anatase TiO2 (#141), substitutional Bi on the Ti site, charge +1, atom: O with 2 Ti at 1.93 to 2.01 Å and 1 Bi at 2.05 Å, 2.0 Å from the defect by PBEsol ΔSCF on r²SCAN geometries (remark: such values missed their lab check) -> O 1s binding energy shift with respect to the pristine bulk 0.34 eV
reactant complex of the gas-phase ligand exchange MoH2Cp2 + BCl3 → MoHCp2Cl + BHCl2, calculated as a singlet by ωB97M-V//ωB97X-D3(BJ) (remark: not checked against measurements) -> ΔH_298 with respect to the isolated reactants -44.4 kJ/mol